When the aqueous reaction H2O2 + [Si(OH)3(OIn(OH)3)]⁻ → [In(OH)3(OOH)]⁻ + Si(OH)4 (1 mol dm⁻³ in pure water, undissociated forms, no explicit solvent) is calculated with ωB97M-V/SMD//B3LYP-D4 (remark: checked against only a few measurements), the Gibbs energy of reaction at 25 °C is 23.0 kJ/mol and the electronic energy of reaction is 39.8 kJ/mol.